Computed values

Crystal & Case & Functional & Remark & Smallest bond length d(W–W) [angstrom] & Longest W–W bond [angstrom] & Bond length between surface W and adsorbate O [angstrom] \\
\hline
W(110) (clean surface) & surface W atom (bonded to 10 W, and to O of the adsorbate; 0.3 Å above the adsorbate-free surface's top heavy atom) beside intact adsorbed O2, coverage 0.88 per nm² & r2SCAN+rVV10 & at best metastable, as a reacted form is lower & 2.77 & 3.26 & 1.82 \\